compound  system  theory  remark  energy relative to the polar orthorhombic Pca2_1 film [meV per formula unit]
vacancy-compensated Y-doped Pca2₁ ZrO2, Y on 6.25% of cation sites and vacancies on 1.56% of O sites  in-plane lattice fixed to the polar phase's (001) plane at +2% biaxial strain, most stable orientation of this phase, one Zr30Y2O63 special quasirandom structure  r²SCAN  not checked against measurements  -13.8